Ni$_{4}$IrSn [C2/m] by r²SCAN → bare plasma frequency ω$_{pl}$ 3.41 eV, rms Fermi velocity ⟨v_F²⟩^(1/2) 2.76 ×10⁵ m/s, product of resistivity and mean free path 12.8 ×10⁻¹⁶ Ω m², lowest free-carrier plasma energy 2.77 eV, maximum Drude plasma frequency 3.71 eV, ρ$_{0λ}$ along the best axis 10.9 ×10⁻¹⁶ Ω m²